First-principles data

r2SCAN+D3(BJ) gives Sc<sub>8</sub>Se<sub>6</sub>Te<sub>5</sub>S [No. 6] an orientationally averaged effective hole mass (harmonic average) of 0.398 m_e and a ΔH<sub>mix</sub> relative to Sc<sub>4</sub>Se<sub>3</sub>Te<sub>3</sub> (R-3m) and Sc<sub>4</sub>Se<sub>3</sub>S<sub>3</sub> (R-3m) of 5.305 meV atom⁻¹.

r2SCAN predicts that In<sub>2</sub>Rb<sub>2</sub>As<sub>2</sub>O [No. 12] (remark: doubtful) has an orientationally averaged effective hole mass (harmonic average) of 0.481 m_e.

r2SCAN gives the sodium gallium iodide Na<sub>4</sub>GaI<sub>5</sub> [No. 12] an orientationally averaged effective hole mass (harmonic average) of 1.095 m_e.

v2-sregTM gives a sheet of Mo<sub>2</sub>SeTe<sub>3</sub> [No. 8] (2L) (remark: doubtful) an orientationally averaged effective hole mass (harmonic average) of 0.715 m_e.

PBEsol gives LiNaCs<sub>2</sub>Ge<sub>2</sub>F<sub>12</sub> [No. 5] (remark: doubtful) an orientationally averaged effective hole mass (harmonic average) of 7.410 m_e.

r2SCAN gives CrInCs<sub>2</sub>I<sub>5</sub>Cl [No. 107] (remark: not the ground state) an orientationally averaged effective hole mass (harmonic average) of 0.167 m_e and a maximum site-projected spin moment of 3.064 Bohr magnetons.

PBEsol predicts that Hg<sub>2</sub>ZnMgSeTe<sub>3</sub> [No. 25] (remark: doubtful: the gap is so narrow that the bands may be inverted) has an orientationally averaged effective hole mass (harmonic average) of 0.068 m_e.

PBEsol predicts that CdMgCa<sub>2</sub>Sr<sub>2</sub>P<sub>4</sub> [No. 8] has an orientationally averaged effective hole mass (harmonic average) of 0.381 m_e, a polycrystalline shear modulus in the Voigt-Reuss-Hill approximation of 32.45 GPa, a VRH-averaged elastic modulus E of 79.85 GPa, a maximum zone-centre vibrational frequency of the computational cell of 348.9 cm-1, a ΔH<sub>mix</sub> relative to SrCaMgP<sub>2</sub> (Cmc21) and SrCaCdP<sub>2</sub> (Cmc21) of -0.182 meV atom⁻¹ and a Poisson's ratio (Hill) of 0.230.

r2SCAN gives the cesium potassium hydride CsK<sub>4</sub>H<sub>5</sub> [No. 12] an orientationally averaged effective hole mass (harmonic average) of 1.666 m_e.

PBEsol gives AgSbHF<sub>5</sub> [No. 107] an orientationally averaged effective hole mass (harmonic average) of 1.319 m_e.

r2SCAN gives the magnesium beryllium nickel oxide Mg<sub>3</sub>Be<sub>3</sub>NiO<sub>8</sub> [No. 12] an orientationally averaged effective hole mass (harmonic average) of 1.171 m_e.

r2SCAN+rVV10 predicts that TaYN<sub>2</sub>O [No. 62] has an orientationally averaged effective hole mass (harmonic average) of 0.324 m_e.

LDA predicts that Cd<sub>3</sub>BeTe<sub>2</sub>Se<sub>2</sub> [No. 35] has an orientationally averaged effective hole mass (harmonic average) of 0.512 m_e and a ΔH<sub>mix</sub> relative to BeCd<sub>3</sub>Se<sub>4</sub> (P-43m) and BeCd<sub>3</sub>Te<sub>4</sub> (P-43m) of 16.59 meV atom⁻¹.

r2SCAN gives In<sub>2</sub>Sc<sub>2</sub>KCs<sub>3</sub>O<sub>8</sub> [No. 12] (remark: doubtful) an orientationally averaged effective hole mass (harmonic average) of 1.040 m_e.

TASK predicts that HgSnSe [P3m1] has an orientationally averaged effective hole mass (harmonic average) of 0.560 m_e.

r2SCAN gives the cesium rubidium potassium bromide CsRbK<sub>4</sub>Br<sub>6</sub> [No. 12] an orientationally averaged effective hole mass (harmonic average) of 1.499 m_e and a ΔH<sub>mix</sub> relative to CsK<sub>2</sub>Br<sub>3</sub> (P-3m1) and RbK<sub>2</sub>Br<sub>3</sub> (P-3m1) of 1.924 meV atom⁻¹.

vdW-DF gives Sr<sub>3</sub>SiO [No. 74] an orientationally averaged effective hole mass (harmonic average) of 0.117 m_e.

r2SCAN predicts that Ga2Al2S2TeSe3 [P1] has an orientationally averaged effective hole mass (harmonic average) of 0.558 m_e, a polycrystalline shear modulus in the Voigt-Reuss-Hill approximation of 21.91 GPa, a VRH-averaged elastic modulus E of 53.87 GPa, a ΔH<sub>mix</sub> relative to GaAlSSe<sub>2</sub> (Cc) and GaAlSTe<sub>2</sub> (Cc) of 4.623 meV atom⁻¹, a Poisson's ratio (Hill) of 0.229 and a polycrystalline longitudinal sound velocity of 3.922 km/s.

r2SCAN gives ZnCd<sub>4</sub>S<sub>3</sub>Se<sub>2</sub> [No. 8] an orientationally averaged effective hole mass (harmonic average) of 0.333 m_e.

rMS-RPBEl gives SnIn<sub>2</sub>Br<sub>2</sub>I<sub>2</sub> [No. 12] (remark: doubtful) an orientationally averaged effective hole mass (harmonic average) of 0.662 m_e.

PBEsol gives the calcium magnesium tantalum nitride CaMgTaN<sub>3</sub> [No. 11] an orientationally averaged effective hole mass (harmonic average) of 0.813 m_e.

SCAN gives the lead cadmium sulfide Pb<sub>5</sub>CdS<sub>6</sub> [No. 12] an orientationally averaged effective hole mass (harmonic average) of 0.473 m_e.

HSE06 predicts that Cd2Be4Se5S [P1] has an orientationally averaged effective hole mass (harmonic average) of 0.435 m_e and a ΔH<sub>mix</sub> relative to CdBe<sub>2</sub>S<sub>3</sub> (Cc) and CdBe<sub>2</sub>Se<sub>3</sub> (Cc) of 4.890 meV atom⁻¹.

rVV10 gives a sheet of copper hafnium selenide Cu<sub>2</sub>HfSe<sub>3</sub> [No. 11] (layer number N = 1) an orientationally averaged effective hole mass (harmonic average) of 0.537 m_e.

r2SCAN+rVV10 gives CdCuCsSeS [No. 12] an orientationally averaged effective hole mass (harmonic average) of 1.334 m_e.

r2SCAN gives Pb<sub>5</sub>SSe<sub>3</sub>Te [No. 107] an orientationally averaged effective hole mass (harmonic average) of 0.277 m_e.

N12 gives the cesium gold phosphide CsAu<sub>2</sub>P [No. 63] an orientationally averaged effective hole mass (harmonic average) of 0.610 m_e.

PBEsol gives Mg2CdZn2Se5 [Imm2] an orientationally averaged effective hole mass (harmonic average) of 0.527 m_e, a polycrystalline shear modulus in the Voigt-Reuss-Hill approximation of 19.19 GPa, a VRH-averaged elastic modulus E of 51.52 GPa, a Poisson's ratio (Hill) of 0.343 and a polycrystalline longitudinal sound velocity of 4.186 km/s.

r2SCAN+D3(BJ) predicts that a sheet of gallium tin iodide Ga<sub>2</sub>SnI<sub>6</sub> [No. 146] (4L) has an orientationally averaged effective hole mass (harmonic average) of 5.514 m_e.

optB86b-vdW predicts that ZnLiRbTeS [No. 20] has an orientationally averaged effective hole mass (harmonic average) of 0.703 m_e.

TPSS predicts that a sheet of BiSeBr [No. 156] (layer number N = 1) has an orientationally averaged effective hole mass (harmonic average) of 0.937 m_e.

r2SCAN+D3(BJ) predicts that the lithium platinum bromide Li<sub>2</sub>PtBr<sub>6</sub> [No. 162] has an orientationally averaged effective hole mass (harmonic average) of 1.656 m_e.